Within r²SCAN, ordered In$_{2}$Ge$_{0.5}$Si$_{0.5}$S$_{2}$ (space group P3m1, no. 156) is found to have an average electron effective mass of 0.25 m0.

Within r²SCAN+rVV10, I$_{7}$LaMg$_{2}$ (space group C2/m, no. 12) is found to have an average electron effective mass of 1.65 m0.